[DFT-PBEsol] InSbSiTe₄, freestanding sheet (remark: doubtful: the gap is so narrow that the bands may be crossed or inverted): calculated bandgap energy = 0.13 eV